At the vdW-DF-C09 level, the In5Pt (110) surface (I4/mcm) (t_film = 7.0 Å) shows an electronic density of states near the Fermi level (within about 0.2 eV) of 0.513 states/eV per atom.

According to DFT-r2SCAN, the (11-20) surface of HfZrB4 (P6/mmm) (7.9 Å film) has an electronic density of states near the Fermi level (within about 0.2 eV) of 0.382 states/eV per atom.

At the DFT-PBEsol level, a (001) film of Sc3Se (about 8 Å thick, with Er for the outermost Sc) shows an electronic density of states near the Fermi level (within about 0.2 eV) of 2.483 states/eV per atom, a degree of spin polarisation around E_F of -72.95 % and a maximum site-projected spin moment of 2.307 μB.

According to DFT-HSE06, the MoSi3C4 (010) surface (Cm) (t_film = 7.7 Å) has an electronic density of states near the Fermi level (within about 0.2 eV) of 0.179 states/eV per atom.

According to DFT-r2SCAN, the RuNb2 (001) surface (I4/mmm) (t_film = 14.4 Å) has an electronic density of states near the Fermi level (within about 0.2 eV) of 1.335 states/eV per atom.

At the vdW-DF3-opt1 level, the BiInMg2 (100) surface (Pmmn) (t_film = 13.3 Å) (remark: doubtful: the cells may differ in a second way, such as a distortion that only some of them made, so their differences needn't come from the stated change) shows an electronic density of states near the Fermi level (within about 0.2 eV) of 0.486 states/eV per atom.

At the DFT-HSE06 level, Ni2CoTa (I-4m2) shows an electronic density of states near the Fermi level (within about 0.2 eV) of 0.450 states/eV per atom and a ⟨v_F⟩ of 4.794 10⁵ m/s.

At the HISS level, a (110) film of NbRhAl2 (about 8 Å thick (on the ordered crystal's own axes), with Ru for the outermost Al) shows an electronic density of states near the Fermi level (within about 0.2 eV) of 0.525 states/eV per atom.